Mg3Ni7B2 (R-3m); r2SCAN; principal EFG component Vzz at the B site -0.79 ×10²¹ V/m²; quadrupole asymmetry parameter for boron 0.00; magnitude of the B quadrupole coupling constant 0.771 MHz; highest zero-field quadrupole resonance frequency of the B nuclei 0.385 MHz
V4MnSi3 (I4/mcm); r2SCAN; magnetic moment per atom 0.00 μ_B/atom
Hf6CoSn2 (P-62m); r2SCAN; density of states at the Fermi level with spin-orbit coupling 0.65 per eV per atom
Na6TlCl8 (Fm-3m); r²SCAN+rVV10; mean net atomic charge of Na from Bader analysis 0.88 e; mean net atomic charge of Tl from Bader analysis 0.98 e; mean net atomic charge of Cl from Bader analysis -0.78 e
NiPt2Sn4 (R-3m); r2SCAN; orbital-resolved DOS at EF for Ni 3d (eV⁻¹ per Ni atom) 0.47; orbital-resolved DOS at EF for Pt 5d (eV⁻¹ per Pt atom) 0.18; orbital-resolved DOS at EF for Sn 5s (eV⁻¹ per Sn atom) 0.058; orbital-resolved DOS at EF for Sn 5p (eV⁻¹ per Sn atom) 0.26
Rb2UCl6 (P21/c); r²SCAN+U; μ_0M_s 0.075 T
RbGaSbH (P3m1); r²SCAN+rVV10; formation energy from the elements -0.43 eV/atom
LaScPt2 (Amm2); r2SCAN; principal EFG component Vzz at the La site -4.77 ×10²¹ V/m²; quadrupole asymmetry parameter for lanthanum 0.55; magnitude of the La quadrupole coupling constant 23.8 MHz; highest zero-field quadrupole resonance frequency of the La nuclei 4.93 MHz; principal EFG component Vzz at the Sc site -0.79 ×10²¹ V/m²; quadrupole asymmetry parameter for scandium 0.19